crystal  case  functional  remark  zinc-67 quadrupolar coupling C_Q [MHz]  η (EFG)
low-density amorphous InGaZnO$_4$ (5.53 g/cm³)  Zn atom (bonded to 4 O; 3.58 Å from the defect) at interstitial H (charge -1; as a hydroxyl; nearest metals Zn at 2.5 Å, Zn at 2.5 Å, In at 2.6 Å, Ga at 2.7 Å and Ga at 2.9 Å)  DFT-r2SCAN  such values missed their lab check; a learned potential made the glass; metals trap two of the electrons, and in HSE06 such forms are almost never as stable as charge +1; the sign means little, as η is near 1  18.0  0.99